Relaxed structures from a DFT study of these cases:
- an O vacancy with added F near the interface of amorphous Al2O3 on amorphous SiO2
- an O vacancy near the interface of amorphous Al2O3 on amorphous SiO2

They can include metastable forms and reference structures, such as a clean host or a free molecule. Learned potentials proposed many of the starting structures, and made any amorphous part.

A periodic cell (Al52FO147Si35, charge +1), relaxed in r2SCAN:
235
Lattice="11 0 0 0 11 0 0 0 24.3453" pbc="T T T"
Al 5.383 1.011 0.135
Al 2.41 8.309 0.055
Al 2.528 2.9 0.16
O 2.902 6.333 0.221
O 1.069 1.941 0.345
Si 7.141 7.455 0.32
Si 8.887 5.135 0.429
O 4.191 8.73 0.396
O 4.105 2.163 0.559
O 2.292 10.267 0.593
Al 0.798 0.211 0.738
Al 6.01 4.909 0.653
Al 10.544 2.809 0.795
O 9.503 1.504 1.135
O 7.642 4.355 1.197
Al 9.941 7.686 1.175
O 6.088 6.65 1.333
O 8.181 8.295 1.294
Al 3.757 10.109 1.536
O 5.154 0.154 1.729
O 9.572 5.994 1.663
O 1.933 7.947 1.725
O 2.639 3.725 1.784
Al 2.464 6.277 1.99
O 5.428 4.146 2.11
Al 4.171 2.977 2.222
O 10.965 3.557 2.339
Al 8.494 1.253 2.477
O 10.612 8.479 2.516
O 0.606 10.855 2.505
O 7.502 10.812 2.745
Al 1.323 9.203 2.822
Al 7.716 9.104 2.871
Al 7.126 4.048 3.028
Al 10.358 5.101 3.016
O 1.24 5.544 3.049
O 7.067 2.227 3.07
Al 5.551 6.708 3.11
Al 1.516 3.665 3.236
O 3.115 9.865 3.151
Al 5.896 0.825 3.26
O 3.771 6.455 3.253
O 4.405 1.963 3.639
O 6.37 8.206 3.613
O 8.813 4.228 3.716
Al 0.279 0.874 3.898
O 9.577 1.406 3.882
O 1.626 1.979 3.915
O 6.409 5.446 4.038
O 8.741 8.694 4.23
O 10.083 6.3 4.255
Al 10.348 7.996 4.266
O 2.794 4.029 4.436
O 1.028 8.603 4.485
Al 3.794 10.264 4.721
O 5.492 10.805 4.683
Al 3.001 5.725 4.822
Al 3.141 2.308 5.015
Al 9.325 2.702 5.097
O 10.873 3.532 5.243
Al 9.056 5.341 5.35
Al 7.416 8.28 5.422
O 0.112 10.926 5.444
O 2.899 0.503 5.608
O 3.453 8.803 5.665
O 4.388 5.576 5.831
Al 6.181 5.873 5.863
O 7.93 6.594 5.875
O 8.277 3.834 6.022
Al 1.757 8.308 6.033
O 7.875 10.052 6.073
O 1.974 6.574 6.168
O 5.899 7.649 6.241
Al 6.389 0.062 6.258
F 10.341 8.094 6.281
Al 9.461 10.878 6.28
O 9.388 1.594 6.538
Al 1.477 0.135 6.592
O 6.505 1.704 6.609
O 3.521 2.905 6.712
O 10.222 5.532 6.712
Al 10.968 3.989 6.927
Al 4.581 8.504 6.971
O 6.103 4.603 7.148
Al 7.149 3.173 7.172
O 5.497 9.981 7.247
Al 4.329 4.502 7.312
O 1.585 9.525 7.396
O 1.19 1.501 7.645
O 1.54 4.239 7.623
Al 9.842 6.892 7.721
Al 1.861 5.927 7.94
O 9.924 10.721 7.998
Al 2.475 2.798 8.236
Al 10.467 1.46 8.307
O 10.125 3.228 8.332
O 3.581 5.887 8.342
O 0.466 6.945 8.517
O 8.798 8.183 8.453
O 3.913 8.775 8.593
O 8.69 5.765 8.755
O 7.394 3.3 8.973
O 4.241 3.616 8.998
Al 5.647 9.642 9.004
Al 2.343 9.405 9.061
Al 8.88 9.81 9.092
Al 8.976 4.116 9.346
O 7.26 10.449 9.252
Al 7.747 7.109 9.399
O 6.2 7.97 9.613
O 5.001 0.156 9.707
Al 5.843 3.671 9.826
O 1.893 2.74 9.917
O 2.363 10.888 9.978
O 10.795 1.1 10.114
Al 3.736 5.336 10.146
O 1.773 5.451 10.111
Al 0.682 6.867 10.303
O 1.863 8.22 10.35
O 5.619 5.305 10.404
Al 6.625 0.682 10.498
O 9.537 9.905 10.681
Al 1.541 1.266 10.818
O 8.26 1.233 10.894
O 9.78 4.197 10.885
Si 9.629 0.435 11.134
O 5.896 2.424 11.095
O 7.77 6.793 11.121
O 3.996 6.883 11.128
Al 3.997 10.861 11.117
Al 5.856 6.989 11.226
O 10.303 7.276 11.194
Al 1.505 3.97 11.257
Si 2.933 8.001 11.641
O 3.302 4.159 11.68
O 3.684 9.348 11.872
O 5.793 10.935 11.927
O 3.054 1.008 12.067
O 0.913 2.394 12.181
O 7.577 3.995 12.204
Si 9.036 7.099 12.153
Si 9.156 4.308 12.383
O 0.885 5.026 12.534
O 10.182 0.614 12.643
Si 6.42 2.98 12.592
O 2.003 7.408 12.799
O 6.01 7.78 12.791
O 9.223 5.769 13.049
O 8.576 8.289 13.136
Si 10.752 1.997 13.292
O 5.293 3.881 13.325
Si 3.685 4.033 13.281
O 9.71 3.198 13.387
Si 6.081 0.262 13.491
O 6.85 1.706 13.495
Si 1.622 6.004 13.56
Si 3.218 1.117 13.705
Si 7.079 8.434 13.801
O 3.086 2.702 14.008
O 3.039 5.312 14.039
O 6.879 10.036 14.119
O 4.639 0.52 14.172
O 2.114 0.207 14.438
O 0.109 1.701 14.828
O 0.641 6.407 14.752
O 7.053 7.735 15.257
Si 1.035 0.613 15.581
O 0.235 10.347 16.138
Si 10.966 6.512 16.198
O 9.793 5.414 16.428
O 10.319 7.977 16.447
O 1.802 1.301 16.799
Si 6.873 7.832 16.854
O 5.402 7.277 17.236
O 1.141 6.275 17.271
Si 10.681 9.323 17.262
O 7.09 9.404 17.322
O 8.143 1.171 17.606
O 1.714 3.732 17.629
O 7.802 6.714 17.565
Si 8.835 5.494 17.742
O 8.178 3.995 17.941
O 3.205 8.303 17.93
Si 1.863 2.211 18.107
O 9.45 9.972 18.062
Si 7.964 10.575 18.087
Si 1.873 5.219 18.227
O 3.43 5.669 18.262
Si 4.224 7.092 18.289
O 0.714 8.958 18.438
Si 8.004 2.506 18.585
O 3.299 1.997 18.832
O 9.755 6.009 18.982
Si 2.206 8.986 18.989
O 0.745 1.719 19.204
O 6.526 2.277 19.248
O 2.614 10.511 19.219
O 7.298 10.758 19.571
O 1.139 5.187 19.683
O 9.062 2.421 19.84
O 4.726 7.243 19.846
Si 3.331 0.773 19.894
O 4.83 0.375 20.206
Si 6.33 0.935 20.155
Si 10.698 5.691 20.254
O 2.361 8.144 20.373
Si 0.805 1.357 20.8
O 9.776 4.673 21.1
Si 3.684 7.512 21.06
O 2.394 1.2 21.175
Si 9.59 3.103 21.223
O 0.003 0.04 21.269
O 0.041 6.818 21.326
O 0.064 2.539 21.613
O 6.591 1.315 21.683
O 3.369 6.19 21.929
O 4.352 8.577 22.086
O 9.915 8.914 22.123
O 8.553 2.813 22.429
Si 10.105 10.462 22.503
Si 0.025 7.815 22.572
O 8.676 0.191 22.66
Si 7.724 1.479 22.802
O 1.515 8.315 22.952
O 2.563 4.052 23.264
Si 3.464 5.371 23.31
Si 5.05 9.17 23.375
O 5.045 10.745 23.384
O 5.012 5.001 23.645
O 6.492 8.448 23.619
O 7.932 6.22 23.95
O 10.477 7.223 23.986
O 10.781 10.466 23.957
O 6.943 1.663 24.211
O 9.967 4.156 24.192

A periodic cell (Al52FO147Si35, net moment 1 μB), relaxed in r2SCAN:
235
Lattice="11 0 0 0 11 0 0 0 24.3453" pbc="T T T"
Al 2.406 8.352 0.072
Al 5.331 1.015 0.179
Al 2.518 2.967 0.194
O 2.886 6.335 0.215
Si 7.122 7.408 0.254
O 1.091 1.978 0.409
Si 8.932 5.158 0.427
O 4.217 8.661 0.375
O 4.063 2.186 0.598
Al 6.034 4.801 0.601
O 2.424 10.249 0.605
Al 0.954 0.219 0.73
Al 10.546 2.834 0.839
O 9.428 1.585 1.111
O 7.69 4.35 1.175
O 6.077 6.53 1.193
Al 9.843 7.764 1.222
O 8.08 8.299 1.262
Al 3.876 9.968 1.635
O 9.581 6.039 1.666
O 1.844 7.941 1.717
O 5.151 0.182 1.77
O 2.652 3.843 1.795
Al 2.398 6.251 1.966
O 5.475 4.113 2.107
Al 4.159 3.014 2.254
O 10.958 3.622 2.369
Al 8.536 1.255 2.511
O 0.661 10.867 2.463
O 10.473 8.597 2.562
Al 7.389 9.1 2.824
O 7.518 10.837 2.769
Al 5.444 6.766 2.925
O 5.773 8.47 2.934
Al 1.257 9.186 2.86
Al 7.166 4.1 3.014
O 7.136 2.266 3.125
Al 10.352 5.198 3.057
O 1.222 5.576 3.129
O 3.711 6.416 3.195
O 3.074 9.849 3.189
Al 5.949 0.869 3.281
Al 1.507 3.697 3.27
O 4.476 2.013 3.664
O 8.818 4.327 3.74
O 1.739 1.993 3.832
Al 0.392 0.889 3.87
O 9.684 1.422 3.852
O 6.41 5.614 3.953
O 8.268 8.37 4.152
O 10.042 6.402 4.304
Al 10.125 8.171 4.299
O 2.817 4.045 4.447
O 0.938 8.569 4.497
Al 3.869 10.258 4.697
O 5.57 10.802 4.683
Al 2.977 5.755 4.777
Al 3.207 2.326 5.007
Al 9.407 2.596 5.16
O 10.946 3.451 5.265
O 0.392 0.043 5.428
Al 9.075 5.322 5.369
O 3.076 0.543 5.63
O 3.463 8.801 5.631
O 4.362 5.658 5.823
Al 6.16 5.905 5.777
Al 7.609 8.24 5.788
O 8.354 3.745 6.038
Al 1.765 8.329 5.984
O 7.941 6.486 6.092
O 1.961 6.591 6.148
O 5.928 7.698 6.119
Al 9.649 10.677 6.133
O 7.917 9.968 6.24
Al 6.454 0.019 6.275
F 10.179 8.016 6.362
O 9.485 1.425 6.516
Al 1.662 0.167 6.607
O 6.542 1.662 6.635
O 3.537 2.945 6.711
O 10.264 5.459 6.726
Al 10.998 3.92 6.945
Al 4.593 8.492 6.923
O 6.09 4.581 7.039
Al 7.141 3.164 7.142
O 5.492 9.963 7.243
Al 4.327 4.529 7.281
O 1.649 9.519 7.381
O 1.278 1.484 7.686
O 1.545 4.231 7.665
Al 9.821 6.8 7.738
Al 1.848 5.937 7.861
O 10.028 10.586 7.944
Al 10.49 1.346 8.211
Al 2.511 2.807 8.256
O 10.13 3.125 8.313
O 3.55 5.875 8.346
O 8.746 8.106 8.445
O 0.463 6.905 8.524
O 3.939 8.716 8.571
O 8.728 5.696 8.813
O 7.379 3.297 8.949
O 4.25 3.622 8.994
Al 2.37 9.359 9.045
Al 5.655 9.592 8.99
Al 8.89 9.764 9.005
O 7.267 10.407 9.223
Al 9.002 4.023 9.341
Al 7.75 7.035 9.428
O 6.21 7.922 9.628
O 5.006 0.096 9.713
Al 5.845 3.649 9.825
O 1.933 2.715 9.942
O 2.388 10.832 9.988
O 10.812 1.034 10.07
Al 3.723 5.312 10.145
O 1.777 5.418 10.199
Al 0.694 6.832 10.297
O 1.878 8.186 10.346
O 5.622 5.282 10.405
Al 6.638 0.63 10.473
O 9.516 9.85 10.62
Al 1.542 1.221 10.783
O 8.272 1.198 10.855
O 9.814 4.123 10.882
Si 9.636 0.376 11.075
O 5.9 2.387 11.083
O 4.004 6.853 11.14
Al 4.001 10.809 11.124
O 7.776 6.746 11.152
Al 5.857 6.958 11.235
O 10.323 7.222 11.215
Al 1.525 3.922 11.291
Si 2.93 7.96 11.648
O 3.329 4.122 11.702
O 3.675 9.308 11.909
O 5.816 10.889 11.919
O 3.078 0.971 12.075
O 0.915 2.319 12.17
O 7.588 3.958 12.171
Si 9.053 7.04 12.167
Si 9.172 4.245 12.368
O 10.175 0.54 12.597
Si 6.436 2.941 12.573
O 0.905 4.91 12.627
O 1.992 7.338 12.789
O 6.021 7.756 12.799
O 9.246 5.7 13.05
O 8.599 8.224 13.162
Si 10.74 1.918 13.257
O 5.323 3.84 13.334
Si 3.714 4.002 13.295
O 9.691 3.114 13.368
Si 6.109 0.229 13.477
O 6.88 1.671 13.475
Si 1.642 5.946 13.589
Si 3.248 1.087 13.706
Si 7.096 8.402 13.804
O 3.112 2.671 14.02
O 3.081 5.286 14.062
O 6.917 10.009 14.111
O 4.675 0.493 14.171
O 2.158 0.185 14.472
O 0.096 1.63 14.794
O 0.676 6.381 14.788
O 7.046 7.719 15.268
Si 1.053 0.603 15.582
Si 10.976 6.515 16.219
O 0.273 10.335 16.162
O 10.321 7.982 16.444
O 9.8 5.422 16.462
O 1.778 1.353 16.789
Si 6.865 7.841 16.862
O 5.394 7.291 17.25
O 1.136 6.308 17.315
Si 10.68 9.323 17.27
O 7.084 9.418 17.312
O 8.148 1.191 17.622
O 7.796 6.729 17.581
O 1.718 3.773 17.662
Si 8.837 5.517 17.773
O 3.199 8.332 17.933
O 8.181 4.017 17.975
O 9.44 9.982 18.047
Si 1.853 2.243 18.11
Si 7.956 10.589 18.085
Si 1.862 5.255 18.277
O 3.419 5.703 18.308
Si 4.218 7.125 18.31
O 0.695 8.959 18.46
Si 8.001 2.522 18.611
O 3.286 1.998 18.828
O 9.749 6.058 19.007
Si 2.19 8.991 19.003
O 0.728 1.762 19.198
O 2.596 10.515 19.246
O 6.515 2.286 19.252
O 7.273 10.761 19.559
O 1.115 5.223 19.726
Si 3.312 0.788 19.907
O 9.044 2.435 19.873
O 4.729 7.292 19.858
O 4.814 0.406 20.227
Si 6.323 0.943 20.165
Si 10.673 5.734 20.297
O 2.338 8.118 20.363
Si 0.779 1.411 20.797
O 9.726 4.706 21.103
Si 3.676 7.54 21.074
O 10.936 0.112 21.232
O 2.364 1.23 21.172
Si 9.566 3.137 21.254
O 10.995 6.846 21.389
O 0.059 2.602 21.615
O 6.622 1.311 21.68
O 3.406 6.21 21.939
O 4.304 8.657 22.059
O 9.93 8.988 22.144
O 8.535 2.848 22.46
Si 10.117 10.536 22.525
Si 0.018 7.877 22.617
O 8.68 0.236 22.757
Si 7.704 1.513 22.849
O 1.531 8.338 22.949
O 2.516 4.073 23.253
Si 3.455 5.369 23.315
Si 5.056 9.152 23.367
O 5.114 10.725 23.422
O 6.473 8.361 23.509
O 4.981 4.904 23.626
O 8.006 6.22 23.9
O 10.901 10.579 23.915
O 10.473 7.354 24.049
O 6.854 1.749 24.204
O 10.036 4.194 24.201

A periodic cell (Al52FO147Si35, net moment 1 μB), relaxed in r2SCAN:
235
Lattice="11 0 0 0 11 0 0 0 24.3453" pbc="T T T"
Al 5.341 0.99 0.144
Al 2.397 8.328 0.054
Al 2.505 2.912 0.162
O 2.869 6.318 0.194
Si 7.125 7.394 0.254
O 1.067 1.93 0.362
Si 8.897 5.115 0.412
O 4.199 8.666 0.361
O 4.075 2.164 0.546
Al 5.994 4.798 0.595
O 2.371 10.235 0.602
Al 0.888 0.188 0.733
Al 10.532 2.786 0.812
O 9.444 1.518 1.122
O 7.648 4.322 1.159
O 6.065 6.526 1.184
Al 9.865 7.696 1.196
O 8.113 8.265 1.257
Al 3.831 9.983 1.602
O 5.134 0.159 1.739
O 9.553 5.98 1.661
O 1.876 7.936 1.714
O 2.622 3.738 1.784
Al 2.391 6.244 1.949
O 5.431 4.112 2.102
Al 4.151 2.966 2.219
O 10.938 3.529 2.361
Al 8.5 1.244 2.502
O 10.527 8.515 2.536
O 0.623 10.844 2.487
Al 7.449 9.081 2.819
O 7.499 10.819 2.755
Al 5.451 6.746 2.932
Al 1.28 9.174 2.853
Al 7.122 4.076 3.008
Al 10.332 5.094 3.024
O 1.183 5.529 3.031
O 5.862 8.424 2.993
O 7.084 2.244 3.082
O 3.706 6.399 3.182
O 3.069 9.844 3.179
Al 5.92 0.841 3.252
Al 1.495 3.67 3.254
O 4.415 1.968 3.641
O 8.791 4.225 3.743
Al 0.315 0.865 3.885
O 9.608 1.394 3.897
O 1.645 1.985 3.924
O 6.428 5.593 3.944
Al 10.2 8.014 4.236
O 8.441 8.488 4.155
O 10.048 6.304 4.264
O 2.8 4.04 4.433
O 0.925 8.578 4.515
Al 3.844 10.28 4.694
O 5.543 10.825 4.687
Al 3.012 5.74 4.78
Al 3.173 2.325 5.014
Al 9.359 2.695 5.103
O 10.883 3.588 5.222
Al 9.101 5.313 5.388
O 0.197 10.943 5.445
O 2.975 0.527 5.614
O 3.502 8.819 5.638
O 4.397 5.672 5.813
Al 6.196 5.936 5.774
Al 7.714 8.278 5.78
O 7.973 6.507 6.05
Al 1.824 8.33 5.986
O 8.352 3.811 6.08
O 1.969 6.587 6.117
O 5.998 7.748 6.074
O 8.005 10.082 6.126
Al 6.468 0.066 6.235
F 9.989 8.168 6.205
Al 9.578 10.906 6.31
Al 1.558 0.162 6.595
O 9.531 1.617 6.567
O 6.587 1.696 6.634
O 3.553 2.952 6.705
O 10.292 5.546 6.731
Al 10.991 3.975 6.934
Al 4.663 8.52 6.918
O 6.106 4.628 7.067
Al 7.147 3.206 7.173
O 5.601 9.975 7.246
Al 4.343 4.556 7.283
O 1.613 9.528 7.372
O 1.559 4.258 7.633
O 1.249 1.518 7.664
Al 9.812 6.851 7.757
Al 1.853 5.969 7.859
O 9.981 10.725 8.038
Al 2.519 2.831 8.245
Al 10.519 1.474 8.32
O 3.56 5.91 8.337
O 10.168 3.242 8.373
O 0.462 6.972 8.504
O 8.769 8.182 8.455
O 3.964 8.804 8.552
O 8.719 5.763 8.807
O 7.391 3.341 8.977
O 4.254 3.654 8.995
Al 2.383 9.411 9.03
Al 5.67 9.652 9.004
Al 8.906 9.816 9.104
O 7.286 10.445 9.286
Al 8.996 4.103 9.371
Al 7.734 7.098 9.421
O 6.204 7.978 9.645
O 5.025 0.168 9.714
Al 5.844 3.689 9.839
O 1.923 2.756 9.932
O 2.394 10.883 9.987
O 10.826 1.108 10.137
Al 3.726 5.359 10.138
O 1.772 5.468 10.165
Al 0.697 6.891 10.283
O 1.889 8.236 10.338
O 5.621 5.323 10.419
Al 6.648 0.69 10.503
O 9.557 9.912 10.698
Al 1.572 1.272 10.816
O 8.283 1.249 10.903
O 9.791 4.188 10.916
Si 9.651 0.445 11.143
O 5.915 2.442 11.11
O 7.781 6.797 11.146
O 4.001 6.897 11.139
Al 4.011 10.856 11.115
Al 5.856 7.001 11.242
O 10.325 7.279 11.204
Al 1.518 3.98 11.275
Si 2.934 8.014 11.645
O 3.318 4.168 11.697
O 3.684 9.358 11.906
O 5.812 10.941 11.936
O 3.086 1.02 12.07
O 0.933 2.388 12.194
O 7.59 4.014 12.247
Si 9.056 7.106 12.161
Si 9.173 4.315 12.411
Si 6.433 2.99 12.608
O 0.898 4.989 12.593
O 10.184 0.623 12.662
O 1.999 7.402 12.794
O 6.018 7.789 12.809
O 9.248 5.781 13.067
O 8.592 8.295 13.147
Si 10.768 2.004 13.299
O 5.305 3.885 13.35
Si 3.698 4.043 13.294
O 9.726 3.204 13.415
Si 6.096 0.27 13.497
O 6.865 1.714 13.508
Si 1.637 6.003 13.574
Si 3.238 1.127 13.706
Si 7.094 8.442 13.809
O 3.1 2.709 14.023
O 3.062 5.327 14.058
O 6.894 10.044 14.133
O 4.657 0.53 14.185
O 2.135 0.214 14.44
O 0.128 1.71 14.837
O 0.665 6.42 14.773
O 7.066 7.739 15.265
Si 1.054 0.619 15.579
O 0.249 10.352 16.13
Si 10.967 6.521 16.206
O 9.789 5.427 16.439
O 10.316 7.987 16.443
O 1.817 1.305 16.802
Si 6.869 7.837 16.858
O 5.397 7.276 17.231
O 1.127 6.284 17.296
Si 10.68 9.336 17.252
O 7.081 9.411 17.321
O 8.137 1.184 17.602
O 1.702 3.738 17.645
O 7.797 6.724 17.579
Si 8.835 5.507 17.757
O 3.196 8.302 17.91
O 8.178 4.007 17.952
O 9.444 9.988 18.04
Si 1.858 2.214 18.113
Si 7.957 10.586 18.079
Si 1.86 5.225 18.246
O 3.419 5.67 18.261
Si 4.215 7.094 18.283
O 0.707 8.975 18.431
Si 7.998 2.515 18.591
O 3.289 1.999 18.846
O 9.753 6.028 18.994
Si 2.201 8.98 18.98
O 0.734 1.713 19.194
O 6.515 2.282 19.24
O 2.625 10.5 19.217
O 7.289 10.764 19.559
O 1.126 5.195 19.702
O 9.049 2.421 19.848
O 4.716 7.247 19.836
Si 3.322 0.768 19.902
O 4.825 0.387 20.212
Si 6.327 0.94 20.154
Si 10.686 5.702 20.277
O 2.341 8.114 20.345
Si 0.784 1.358 20.794
O 9.75 4.674 21.095
Si 3.668 7.508 21.054
O 10.953 0.055 21.243
O 2.37 1.184 21.172
Si 9.577 3.105 21.235
O 0.016 6.817 21.362
O 0.061 2.553 21.601
O 6.609 1.316 21.671
O 3.37 6.179 21.914
O 4.321 8.604 22.047
O 9.913 8.93 22.142
O 8.547 2.812 22.442
Si 10.102 10.48 22.517
Si 0.024 7.834 22.601
O 8.669 0.195 22.709
Si 7.709 1.482 22.827
O 1.527 8.329 22.929
O 2.494 4.046 23.246
Si 3.429 5.345 23.295
Si 5.053 9.134 23.352
O 5.093 10.709 23.382
O 6.48 8.368 23.524
O 4.96 4.895 23.605
O 7.998 6.202 23.89
O 10.846 10.509 23.931
O 10.505 7.276 24.031
O 6.881 1.696 24.197
O 10.001 4.147 24.194

A periodic cell (Al52FO147Si35, charge -1), relaxed in r2SCAN:
235
Lattice="11 0 0 0 11 0 0 0 24.3453" pbc="T T T"
Si 7.08 7.402 0.136
Al 2.392 8.267 0.098
Al 5.212 1.038 0.223
Al 2.482 3.082 0.22
O 2.868 6.319 0.159
O 4.211 8.571 0.261
Si 8.923 5.179 0.427
O 1.112 2.026 0.512
Al 6.021 4.782 0.591
O 3.972 2.241 0.688
O 2.477 10.125 0.69
Al 1.093 0.22 0.755
Al 10.553 2.874 0.925
O 9.353 1.688 1.108
O 6.074 6.537 1.135
O 7.994 8.372 1.113
O 7.683 4.373 1.181
Al 9.761 7.83 1.183
O 2.643 4.119 1.715
O 9.528 6.107 1.658
O 1.786 7.79 1.716
Al 4.048 9.731 1.734
O 5.093 0.187 1.785
Al 2.365 6.044 1.95
O 5.457 4.137 2.11
Al 4.038 3.168 2.324
O 10.919 3.723 2.436
Al 8.501 1.311 2.517
O 10.396 8.688 2.495
O 0.698 10.85 2.454
O 5.506 8.615 2.595
Al 7.201 9.195 2.62
O 7.456 10.909 2.711
Al 5.391 6.825 2.837
Al 1.272 9.12 2.815
Al 7.138 4.161 3.021
Al 10.308 5.347 3.079
O 7.124 2.323 3.184
O 3.696 6.402 3.158
O 3.052 9.771 3.195
Al 5.879 0.936 3.267
O 1.197 5.593 3.33
O 4.442 2.083 3.659
Al 1.217 3.706 3.692
O 9.716 1.442 3.814
O 8.788 4.411 3.773
Al 0.4 0.804 3.878
O 1.689 1.987 3.888
O 6.368 5.708 3.899
O 7.925 8.314 3.892
Al 9.991 8.361 4.246
O 9.927 6.558 4.307
O 0.887 8.546 4.434
O 2.811 4.034 4.452
O 5.483 10.824 4.641
Al 2.93 5.788 4.743
Al 3.782 10.235 4.701
Al 3.215 2.318 5.017
Al 9.419 2.612 5.125
O 0.002 3.514 5.206
Al 9.013 5.435 5.375
O 0.409 10.976 5.436
O 3.069 0.564 5.634
Al 7.602 8.35 5.619
Al 6.113 6.01 5.727
O 3.318 8.821 5.665
O 4.338 5.664 5.796
O 5.863 7.81 5.997
Al 1.531 8.306 6.024
O 8.443 3.772 6.073
O 7.872 6.58 6.066
Al 9.599 10.538 6.054
Al 6.343 0.085 6.243
O 1.969 6.575 6.15
O 7.787 10.07 6.178
O 9.53 1.393 6.425
Al 1.673 0.142 6.621
O 6.497 1.736 6.584
O 3.548 2.955 6.719
O 10.266 5.516 6.682
F 10.836 8.015 6.719
Al 10.974 3.967 6.929
Al 4.529 8.542 6.876
O 6.121 4.637 6.982
Al 7.152 3.211 7.107
O 5.389 10.04 7.242
Al 4.367 4.532 7.257
O 1.69 9.564 7.468
O 1.281 1.484 7.672
O 1.529 4.218 7.664
Al 1.913 5.915 7.819
Al 9.98 6.815 7.81
O 9.982 10.582 7.896
Al 10.472 1.323 8.11
Al 2.509 2.801 8.238
O 10.132 3.109 8.265
O 3.585 5.84 8.354
O 8.844 8.086 8.435
O 3.977 8.661 8.589
O 0.555 6.724 8.658
O 8.799 5.68 8.8
O 7.4 3.297 8.921
O 4.308 3.614 8.999
Al 5.651 9.558 8.961
Al 8.898 9.748 8.976
Al 2.415 9.325 9.078
O 7.266 10.366 9.204
Al 9.028 4.006 9.318
Al 7.814 7.018 9.386
O 6.269 7.885 9.602
O 5.017 0.036 9.758
Al 5.889 3.61 9.836
O 2.005 2.672 9.947
O 10.824 1.014 10.022
Al 3.797 5.278 10.146
O 2.416 10.775 10.067
O 1.911 5.342 10.32
O 5.691 5.246 10.421
Al 0.812 6.733 10.397
O 1.953 8.132 10.387
Al 6.654 0.57 10.478
O 9.533 9.821 10.591
Al 1.54 1.179 10.739
O 8.288 1.163 10.828
O 9.826 4.086 10.865
Si 9.659 0.35 11.031
O 5.939 2.349 11.1
O 7.862 6.742 11.123
O 4.089 6.82 11.157
Al 5.938 6.931 11.214
Al 4.028 10.76 11.181
Al 1.655 3.847 11.35
O 10.429 7.182 11.273
Si 3.003 7.908 11.682
O 3.433 4.027 11.777
O 5.866 10.841 11.948
O 3.718 9.262 11.988
O 3.16 0.939 12.145
O 0.968 2.252 12.154
O 7.616 3.927 12.183
Si 9.123 7.002 12.166
Si 9.203 4.202 12.353
O 10.203 0.501 12.556
Si 6.483 2.892 12.589
O 0.975 4.809 12.689
O 2.061 7.246 12.803
O 6.101 7.724 12.786
O 9.287 5.652 13.045
Si 10.777 1.868 13.224
O 8.674 8.176 13.179
O 9.732 3.065 13.342
O 5.396 3.767 13.417
Si 3.787 3.936 13.37
Si 6.18 0.186 13.497
O 6.958 1.622 13.478
Si 1.702 5.871 13.629
Si 3.327 1.036 13.766
Si 7.168 8.364 13.8
O 3.174 2.615 14.109
O 3.141 5.226 14.126
O 7.002 9.969 14.121
O 4.762 0.448 14.229
O 2.243 0.139 14.554
O 0.143 1.577 14.756
O 0.717 6.334 14.811
O 7.086 7.683 15.266
Si 1.084 0.58 15.592
Si 10.972 6.5 16.218
O 0.28 10.321 16.157
O 10.317 7.972 16.418
O 9.782 5.419 16.46
O 1.736 1.366 16.817
Si 6.858 7.828 16.849
O 5.37 7.291 17.201
O 1.102 6.317 17.347
Si 10.666 9.312 17.254
O 7.066 9.408 17.298
O 8.146 1.188 17.645
O 7.77 6.716 17.595
O 1.708 3.792 17.689
Si 8.819 5.506 17.773
O 3.183 8.357 17.896
O 8.16 4.006 17.969
O 9.418 9.967 18.021
Si 1.825 2.259 18.133
Si 7.936 10.579 18.08
Si 1.841 5.273 18.308
O 3.397 5.728 18.31
Si 4.203 7.148 18.277
O 0.674 8.96 18.451
Si 7.987 2.522 18.633
O 3.256 1.995 18.849
O 9.728 6.036 19.008
Si 2.173 8.989 18.986
O 0.693 1.801 19.217
O 6.5 2.274 19.265
O 2.578 10.508 19.264
O 7.233 10.739 19.545
O 1.094 5.241 19.757
O 4.738 7.331 19.809
Si 3.28 0.786 19.932
O 9.019 2.473 19.904
Si 6.308 0.929 20.18
O 4.787 0.428 20.257
Si 10.645 5.758 20.316
O 2.319 8.077 20.316
Si 0.735 1.443 20.815
Si 3.685 7.569 21.034
O 9.707 4.739 21.144
O 10.854 0.163 21.216
O 2.319 1.229 21.185
Si 9.531 3.169 21.298
O 10.928 6.925 21.356
O 0.029 2.635 21.644
O 6.657 1.269 21.683
O 3.471 6.241 21.909
O 4.271 8.763 21.943
O 9.919 9.061 22.209
O 8.483 2.885 22.491
Si 10.995 7.915 22.626
Si 10.121 10.611 22.577
O 8.684 0.291 22.882
Si 7.663 1.541 22.907
O 1.517 8.328 22.956
O 2.535 4.07 23.177
Si 3.47 5.374 23.276
Si 5.014 9.162 23.296
O 6.418 8.315 23.359
O 5.102 10.731 23.445
O 4.992 4.891 23.597
O 7.997 6.202 23.849
O 0.012 10.708 23.89
O 10.426 7.365 24.033
O 6.731 1.804 24.202
O 10.058 4.224 24.243
